monoclinic SrSn$_{4}$ (C2/c), Pb$_\text{Sn}$ center (11-fold site), 1 in 24 by r2SCAN meta-GGA -> substitution energy -0.1 eV
trigonal Al$_{6}$P$_{2}$As$_{3}$Sb (P3m1), Te$_\text{As}$ center (site 3 of 3), 1 in 12 by HSE06 hybrid DFT -> substitution energy 1.5 eV
L21 Co$_{2}$MnGa, Sb$_\text{Mn}$ center, 1 in 8 by MACE-MPA-0 (machine-learned potential) -> substitution energy 1.0 eV
rocksaline MgMoN$_{2}$, Na$_\text{Mg}$ center, 1 in 8 by mBEEF (remark: doubtful: it includes the strain energy of another functional's geometry) -> substitution energy 2.0 eV
SrHfO3 (R-3c), V substituting for Hf, 1 in 6 by r2SCAN meta-GGA (remark: doubtful) -> substitution energy 3.6 eV
trigonal In$_{2}$Se (indium(I) selenide) (P-3m1), Pb$_\text{In}$ center, 1 in 18 by DFT (PBEsol) -> substitution energy 0.3 eV
gamma-molybdenum monocarbide (P-6m2), Sb$_\text{Mo}$ center, 1 in 18 by vdW-DF3-opt2 -> substitution energy 6.0 eV
Mg2RuPt9 (P4/mmm), Ir substituting for Pt (site 3 of 4), 1 in 18 by r2SCAN+SOC -> substitution energy 0.7 eV